[r²SCAN] Sr7Os4O19 (space group C2/m): universal anisotropy factor AU = 0.26
[r²SCAN] Y₄Rh₂Au (space group No. 166), Mössbauer hyperfine parameters of 197Au: Au Mössbauer ΔEQ = -0.06 mm/s, principal component of the electric field gradient at the gold site = -0.56 ×10²¹ V/m², gold electric field gradient (EFG) asymmetry parameter = 0.00